First-principles data

Cr3Si-type V3Ge
functional: DFT (r2SCAN)
remark: doubtful
DOS within ~0.4 eV of E_F: 1.051 states/eV per atom